DFT results

Task: estimate the r2SCAN result for a Pd substitutional on Zn (Pd(Zn)) (6-fold site) in SrZn₅ (No. 191) (substitution level 1/30).
Answer: energy of substitution -0.8 eV

Task: estimate the MACE-MPA-0 (machine-learned potential) result for Au substituting for Pb (site 1 of 4) in Pb4Sn3S6Se (Cm) (1 in 12).
Answer: energy of substitution 1.3 eV

Q: What does PBEsol give for an Al substitutional on Zn (Al(Zn)) (site 1 of 4) in BeZn₇Te₈ (No. 38) (substitution level 1/14)?
A: The energy of substitution is 1.3 eV.

Q: What does PET-OMAD-S (machine-learned potential) give for a Ge substitutional on Sb (Ge(Sb)) in ScPd₆Sb (No. 123) (substitution level 1/4)?
A: The energy of substitution is 0.2 eV.

Q: What does HSE06 give for Pb substituting for Ga in La2Ag3GaAl4 (P-4m2) (1 in 4)?
A: The energy of substitution is 0.5 eV.

Q: What does r2SCAN give for a Mo substitutional on W (Mo(W)) in WCrMn₄ (No. 216) (substitution level 1/4)?
A: The energy of substitution is 0.1 eV.

Q: What does PBEsol give for a Ca substitutional on Sr (Ca(Sr)) in Sr₂Al₃Sn (No. 166) (substitution level 1/8)?
A: The energy of substitution is 0.0 eV.

Q: What does r2SCAN give for S substituting for As in BaCuAs (I41md) (1 in 10)?
A: The energy of substitution is -0.6 eV.

Q: What does HSE06 give for an Ag substitutional on Zn (Ag(Zn)) (next to 4 Nb and 8 Zn) in ZrNbZn₆ (No. 123) (substitution level 1/24) (remark: doubtful: it includes the strain energy of another functional's geometry)?
A: The energy of substitution is 1.1 eV.

Q: What does MACE-MPA-0 (machine-learned potential) give for a Co substitutional on Pd (Co(Pd)) (site 2 of 2) in NaPd₃Ge₂ (No. 74) (substitution level 1/18)?
A: The energy of substitution is 1.0 eV.

Task: estimate the r2SCAN result for a substitutional P atom (P(Si)) (site 6 of 9) in Si (No. 11) (substitution level 1/36) (remark: doubtful).
Answer: energy of substitution 0.3 eV

Q: What does PBEsol give for a Rb substitutional on Cs (Rb(Cs)) in CsBF₄ (No. 62) (substitution level 1/4)?
A: The energy of substitution is 0.1 eV.